H/Si(110) at a coverage of one H on every top-layer Si atom, etch step (*Si)SiF3 + HF(g) → *SiH + SiF4(g) (HF breaking the last Si-Si back bond; once the site has reacted with 2 HF), 1.25 nm² cell by r2SCAN+rVV10 (remark: may include the relief of strain in an etched pit) → outward dipole difference per cell, μ_final − μ_initial, between the surfaces after and before the step, with any gaseous product desorbed 0.16 e Å
α-cristobalite SiO₂ cut along the (101) plane and hydroxylated to 4.9 Q³ Si–OH groups per nm², etch step (*O)3GeF + H2O(g) → (*O)2GeF(OH) + *OH (H2O breaking the Ge-O back bond; Ge in place of the reacting Si atom), 1.63 nm² cell by r2SCAN+rVV10 → change Δp in the outward component of the cell's electric dipole moment from the starting surface to the final state with products adsorbed 0.24 e Å